Calculated properties

[PBEsol ΔSCF on r2SCAN+rVV10 geometries] clean (100) surface of TiN, surface Ti atom (bonded to 5 N, and to Al of the adsorbate; 0.1 Å below the adsorbate-free surface's top heavy atom) beside the adsorbed product of the step AlCl3 → AlCl2* + Cl*, adsorbed at an areal density of 0.86/nm² (remark: its lab check passed, but had no case like this; its calibration, in a metal, may not carry over; the product may have lower forms): Ti 2p3/2 core-level binding energy relative to EF (calibrated against one experimental peak) = 454.61 eV